Computed values

Within LDA, Ba₂O₆RuV (P4/mmm, tetragonal) (+1.2% shear strain between [100] and [001]) (remark: doubtful) is found to have a spin polarisation near the Fermi level of 2.97 %.
Within PBEsol, GaSe₄V (Cmmm, orthorhombic) (remark: doubtful) is found to have a spin polarisation near the Fermi level of 32.85 %.
AsCo₈Sb₃ (P4mm, tetragonal) (spins ferromagnetic) was studied in PBEsol (remark: doubtful), where its spin polarisation near the Fermi level equals -49.60 % and its largest spin moment on one atom equals 1.366 μB.
Within LDA, AlB2-type ErSi₂ (-3% biaxial strain in the (0001) plane) is found to have a spin polarisation near the Fermi level of -83.39 % and a largest spin moment on one atom of 2.520 μB.
FeNi₄Pt₃ (I4/mmm, tetragonal) was studied in r2SCAN (remark: doubtful), where its spin polarisation near the Fermi level equals -47.63 %.
Within PBE, W2TiVO8 (Immm) (+2.4% biaxial strain in the (001) plane) (remark: not the ground state) is found to have a spin polarisation near the Fermi level of 26.69 % and a mean in-plane stress, positive in tension of 12.47 GPa.
CaRuO2Se (P4/mmm) (at 15 GPa) was studied in r2SCAN (remark: doubtful), where its spin polarisation near the Fermi level equals 29.23 % and its largest spin moment on one atom equals 0.577 μB.
Within PBEsol, CoFe₉PdPt (Pm, monoclinic) (+1.6% uniaxial strain along [001]) is found to have a spin polarisation near the Fermi level of -41.05 %, a largest spin moment on one atom of 2.752 μB, an energy relative to the unstrained cell of 1.245 meV/atom and a uniaxial stress, positive in tension of 2.126 GPa.